Q: What does DFT (PBEsol) give for AgZnBi (C2/m) (+2.4% biaxial strain in the (010) plane)?
A: The electronic DOS in a window of about ±0.2 eV centered on the Fermi energy is 0.226 states/eV per atom, the elastic strain energy is 6.203 meV/atom and the mean in-plane stress σ_∥ (positive = tensile) is 1.841 GPa.

Task: estimate the DFT (PBEsol) result for Heusler AlRu₂Ti.
Answer: electronic DOS in a window of about ±0.2 eV centered on the Fermi energy 0.909 states/eV per atom, average v_F 3.389 10⁵ m/s, G_Hill 100.5 GPa, VRH Young's modulus 263.1 GPa, c11 359.6 GPa and c12 163.0 GPa

Q: What does BLYP give for ReV (P2₁/m) (+1.5% shear strain between [010] and [100])?
A: The calculated energy band gap is 0.0 eV.

Task: estimate the PET-OMat-S (machine-learned potential) result for Ti₂FeSi₂ (Immm).
Answer: atomic volume 14 Å3/atom

Q: What does PET-MAD-S 1.6 (machine-learned potential) give for TaNb3As2Bi2 (Cm)?
A: The bulk modulus B_0 is 134 GPa.

Task: estimate the WC result for cubic V₃Si.
Answer: electronic DOS in a window of about ±0.2 eV centered on the Fermi energy 1.548 states/eV per atom

Task: estimate the DFT (PBEsol) result for Pt5O8 (F-43m) (on the lattice of Ni5O8).
Answer: calculated energy band gap 0.0 eV

Task: estimate the r2SCAN meta-GGA result for wurtz-stannite CdCu₂SiS₄ (+1.5% biaxial strain in the (010) plane, other dimensions held).
Answer: elastic strain energy 4.627 meV/atom and mean in-plane stress σ_∥ (positive = tensile) 2.676 GPa

Q: What does evGW@r2SCAN give for Ge₂S₃H₂ (R3̄)?
A: The calculated minimum direct band gap is 5.346 eV.

Task: estimate the optB88-vdW result for InPd₂Pt (P4/mmm).
Answer: Debye characteristic temperature from elastic data 237.6 K

Task: estimate the LDA+U result for HfSnO₄ (Cc) (remark: doubtful: it relaxed to a cell whose proportions differ from the given one's by over 8%).
Answer: directional harmonic mean hole mass ⟨1/m_h*⟩⁻¹ 3.735 m_0

Q: What does optB88-vdW give for TaZnAl2 (P4/mmm) (remark: doubtful: it includes the strain energy of another functional's geometry)?
A: The E_form is -0.2 eV/atom.

Task: estimate the PET-OMat-S (machine-learned potential) result for Al₆Cu₂AgNi (P3m1).
Answer: atomic volume 15 Å3/atom

Task: estimate the PET-OMAD-S (machine-learned potential) result for Nb5Ta (P-62m).
Answer: atomic volume 18 Å3/atom

Task: estimate the BEEF-vdW result for LaGe (P63/mmc) (started as NiAs type).
Answer: electronic DOS in a window of about ±0.2 eV centered on the Fermi energy 1.290 states/eV per atom

Task: estimate the DFT-LDA result for IrMnMoGe (F4̄3m) (+1% uniaxial strain along [001]).
Answer: electronic DOS in a window of about ±0.2 eV centered on the Fermi energy 0.351 states/eV per atom, average v_F 3.414 10⁵ m/s, spin polarisation in the vicinity of the Fermi level 31.77 %, highest spin moment of any atom 2.531 μB, magnetocrystalline anisotropy energy (positive for an easy axis) 0.027 meV/atom and MAE density (easy axis if positive) 0.318 MJ/m³

Task: estimate the DFT (PBEsol) result for Si₂Te₃ (P1).
Answer: atomic volume 26 Å3/atom

Q: What does DFT-LDA give for Ni₃Co (P6̄m2) (+1% biaxial strain in the (0001) plane)?
A: The total magnetic moment per atom is 0.9 Bohr magnetons per atom.
In the lab, unstrained Ni3Co (Fm-3m) shows a saturation moment per atom of 0.9 μB (extrapolated to 0 K and infinite field, magnetic induction).

Task: estimate the DFT (PBEsol) result for CuBaTe₂ (P4/nmm).
Answer: E_form -0.9 eV/atom

Q: What does MS2 give for InFe₆Si (P6̄m2)?
A: The electronic DOS in a window of about ±0.2 eV centered on the Fermi energy is 0.514 states/eV per atom, the spin polarisation in the vicinity of the Fermi level is -18.96 % and the highest spin moment of any atom is 2.264 μB.

Q: What does HSE06 hybrid DFT give for Al₃In₂AsSb₄ (Cm)?
A: The calculated minimum direct band gap is 1.206 eV.

Q: What does OFR2 give for AlInCaSe₄ (I4̄) (remark: doubtful: it relaxed to a cell whose proportions differ from the given one's by over 8%)?
A: The calculated minimum direct band gap is 2.700 eV.

Task: estimate the RPA@r2SCAN result for BiSc (Pm3̄m).
Answer: E_form -0.5 eV/atom

Q: What does DFT-LDA give for GaIr₃Mg₂ (R3̄m)?
A: The atomic volume is 16 Å3/atom.